Simulation summary

IrPb in P63/mmc | PET-MAD-S 1.6 (machine-learned potential) | shear modulus (Hill average) 43.95 GPa | Young's modulus (Hill average) 118.3 GPa | elastic constant C11 158.4 GPa | elastic constant C12 117.9 GPa | elastic constant C13 89.89 GPa | elastic constant C33 253.0 GPa
hexagonal CaZnOTe in P6₃mc, #186, in the SrZnOTe lattice | PBEsol | elastic constant C33 46.91 GPa | elastic constant C44 9.75 GPa | Poisson's ratio (Hill average) 0.271 | longitudinal speed of sound in a polycrystal 3.425 km/s | transverse speed of sound in a polycrystal 1.920 km/s | elastic Debye temperature 223.9 K